Q: What does HSE06+D3 give for a sheet of Mg2SeI2 (P-3m1) (2 layers)?
A: The mean nearest-neighbour distance is 2.816 Å, the height difference Δz between the highest and lowest atoms is 16.81 Å and the average spacing between adjacent layers is 10.31 Å.

Task: estimate the r2SCAN+D3(BJ) result for neutral Oᵢ in Mo₃TiS₈ (Pmm2) (24-atom host supercell).
Answer: DOS within ~0.4 eV of EF 0.222 states/eV per atom

Q: What does r2SCAN meta-GGA give for AlMnSi (P4/nmm) (remark: doubtful)?
A: The atomic volume is 14 Å3/atom.

Q: What does r2SCAN meta-GGA give for Hf_Ta in Mo₃W₅Ta (P-1) (1 out of 4)?
A: The DOS within ~0.4 eV of EF is 0.410 states/eV per atom.